Calculated properties

Al4Cu3Pt5Ru2 (Amm2) was studied in HSE06 (remark: doubtful: it includes the strain energy of another functional's geometry), where its formation energy equals -0.3 eV per atom.

Within HSE06, Cu9Mg2Sc (C2/m) is found to have an average DOS within approximately ±0.4 eV of the Fermi level of 0.372 states/eV per atom.

Within r2SCAN+rVV10, the (11-20) surface of NiPtBi2 (P-3m1) (8.5 Å film) is found to have a surface energy γ of 1.0 J m⁻².

Within HSE06, the (001) facet of FMoO4Sc (C2/m) (14.8 Å film) is found to have a surface energy γ of 0.4 J m⁻².

ordered Mg2SeI1.5Br0.5 (Cm) was studied in PET-OMAD-S+D3(BJ) (machine-learned potential), where its mean atomic volume equals 25 Å^3/atom.

The (010) facet of F6GaPd (P-1) (11.2 Å film) was studied in MS-PBEl, where its calculated bandgap energy equals 0.0 eV.

Within PBEsol, a neutral Nb-on-Br antisite (site 1 of 3) in Cs5Nb2S4Br9 (Immm) (40-atom cell, from the pure elements) is found to have a formation energy of 9.7 eV.

The neutral Sr vacancy (9-fold site) in AsSr2 (I4/mmm) (30-atom cell) was studied in LDA (remark: doubtful), where its total spin moment per cell equals 0.090 Bohr magnetons.

A Cu atom occupying a Ni lattice site in NiRh2Sc (P4/mmm) (1 in 8) was studied in r2SCAN, where its ΔE_sub equals 0.0 eV.

The (11-20) facet of CrF6Tl2 (P-3m1) (8.7 Å film) was studied in HISS, where its EA equals 5.8 eV.

Within rVV10, Hf2S4Se2Ta (P-3m1) is found to have an incompressibility of 40 GPa.

Within r2SCAN+D3(BJ), Au substituting for Te (6-fold site) in Te4O9 (R-3) (1 in 8) is found to have a lattice parameter c of 14.31 angstrom.